Calculated properties

* monoclinic hafnium oxide (P21/c, no. 14), (N_i–Zr_Hf) defect complex, charge +1, C1 symmetry, atom: the defect's N, with 2 O, 1 Zr and 1 Hf as neighbours: r2SCAN on-site force constant (stiffest axis, with all other atoms held) 26.0 eV/Å², on-site force constant (middle axis, with all other atoms held) 17.4 eV/Å², on-site force constant (softest axis, with all other atoms held) 13.5 eV/Å²
* 4H-silicon carbide, (H_i–V_C) defect complex, 4H polytype, charge 0, Cs symmetry, atom: the defect's H, with 2 Si as neighbours: r2SCAN on-site force constant (stiffest axis, with all other atoms held) 6.96 eV/Å², on-site force constant (middle axis, with all other atoms held) 3.38 eV/Å², on-site force constant (softest axis, with all other atoms held) 2.96 eV/Å², harmonic zero-point energy with H less that with D 57 meV